Simulation summary

## Ta2NbC3 in Ima2
MACE-MPA-0 (machine-learned potential) results
energy of formation: -0.09 eV per atom